Computed values

r2SCAN predicts that orthorhombic AgMg₄Zn (space group Cmmm, No. 65) (remark: doubtful: the cell and its end members may not have kept one structure) has an alloy formation enthalpy from the P-62m parent compounds AgZn₅ and AgMg₅ of -30.87 meV/atom.